{"compound": "Ga7Te10", "space_group": "R32", "system": "(01-12) facet, terminated by 2 Te over 2 Ga, from the bulk band edges", "method": "HSE", "electron affinity (EA) [eV]": 4.0}
{"compound": "Gd1.5Ho0.5Ti2O7", "space_group": "Fd-3m", "system": "random alloy", "method": "HSE", "remark": "The cell didn't keep the structure that is given, since the atoms of one kind of site moved 0.09 Å together, so its values are those of a distorted form; 4f levels left out", "calculated energy band gap [eV]": 4.5}
{"compound": "BaCu2GeS4", "space_group": "P3121", "system": "(10-10) facet, terminated by a half-occupied layer of S over S and Cu, from the bulk band edges", "method": "HSE", "VBM depth below vacuum [eV]": 5.5}
{"compound": "CaS4Y2", "space_group": "Pnma", "system": "electron trapped by its own lattice distortion", "method": "r²SCAN", "remark": "no self-trapped carrier was found", "self-trapping energy E_ST [eV]": 0.00}
{"compound": "C4TaTi3", "space_group": "Cmmm", "system": "(201) facet, terminated by C4TaTi3 over C4TaTi3", "method": "r²SCAN", "directionally averaged tensile surface stress [N/m]": 3.6}
{"compound": "FK2O3P", "space_group": "Pnma", "system": "(100) facet, terminated by K over F, from the bulk band edges", "method": "HSE", "VBM depth below vacuum [eV]": 5.6}
{"compound": "ordered Ga0.5Al0.5Sb", "space_group": "P-4m2", "system": "Al interstitial", "method": "HSE", "remark": "further charges may be stable", "(+/0) donor level below the conduction band [eV]": 0.01}
{"compound": "O4SbV", "space_group": "I41md", "system": "(101) facet, terminated by a half-occupied layer of O over Sb, from the bulk band edges", "method": "HSE", "VBM depth below vacuum [eV]": 5.5}
{"compound": "CaMn2O4 marokite", "system": "(010) facet, terminated by 2 O over 2 Mn", "method": "r2SCAN+U", "γ_surf [J/m2]": 1.9}
{"compound": "CuFSSr", "space_group": "P4/nmm", "system": "F interstitial", "method": "HSE", "remark": "further charges may be stable", "(0/-) acceptor level above the valence band [eV]": 0.41, "(0/-) acceptor level below the conduction band [eV]": 2.46}
{"compound": "zincblende SZn", "system": "Zn-site Ag complexed with a vacant Zn site", "method": "HSE", "remark": "the host may rearrange around Ag_Zn–v_Zn(0); Ag_Zn–v_Zn can rearrange into a lower defect", "E_b (Ag_Zn^{0} + Va_Zn^{0} → (Ag_Zn–Va_Zn)^{0}, energy cost of separating the pair) [eV]": 0.58}
{"compound": "YTixAl1−xO3 (x = 0.875)", "space_group": "Pnma", "system": "random substitutional alloy", "method": "r2SCAN+U", "average sphere-integrated spin moment magnitude per Ti atom [μ_B]": 0.68}
{"compound": "ErSiTi", "space_group": "P4/nmm", "system": "(101) facet, terminated by a half-occupied layer of Si over Ti", "method": "r²SCAN", "directionally averaged tensile surface stress [N/m]": 0.7}
{"compound": "O6Si2Ti", "space_group": "C2/c", "system": "(100) facet, terminated by 2 O over Si, from the bulk band edges", "method": "r²SCAN", "electron affinity (EA) [eV]": 4.5}
{"compound": "Ag4La3Si2", "space_group": "C2/m", "system": "(010) facet, terminated by Ag4La3Si2 over Ag4La3Si2", "method": "r²SCAN", "γ_surf [J/m2]": 1.2}
{"compound": "Ba2O9Ru3", "space_group": "I23", "system": "(100) facet, terminated by a half-occupied layer of Ba over a half-occupied layer of O, a half-occupied layer of O, a half-occupied layer of Ba and RuO3", "method": "r²SCAN", "surface relaxation Δz of the outer Ba atoms (relative to the slab center, outward positive) [Å]": -0.23}